DFT results

formula & space group & functional & remark & E$_f$ [eV atom⁻¹] \\
\hline
NaLi2Sb & Fm-3m & DFT (PBEsol) & - & -0.59 \\
orthorhombic AgPt$_2$B & Cmmm & DFT (r2SCAN) & - & -0.07 \\
trigonal ZrHfS$_3$Te & P3m1 & optB88-vdW & - & -1.61 \\
monoclinic SnHfCa$_2$O$_6$ & C2/m & DFT (PBEsol) & - & -2.87 \\
orthorhombic AuAg$_2$ & Immm & DFT (r2SCAN) & - & -0.06 \\
MgHfIrIn & F-43m & MS0 & - & -0.41 \\
tetragonal MoWTa$_4$ & P4/mmm & PET-OMat-S (machine-learned potential) & - & -0.11 \\
Ti4AlAg3 & I4/mmm & DFT (r2SCAN) & - & -0.02 \\
Sc4Al3Ga & Cm & PET-OMat-S (machine-learned potential) & - & -0.45 \\
tetragonal SnAl$_4$Co$_5$ & P4/mmm & DFT (LDA) & doubtful: it includes the strain energy of another functional's geometry & -0.42 \\
LaCu2Zn3 & P6/mmm & SevenNet-l3i5 (machine-learned potential) & - & -0.32 \\
Cs2MgSiS4 & I-42m & DFT (r2SCAN) & - & -1.34 \\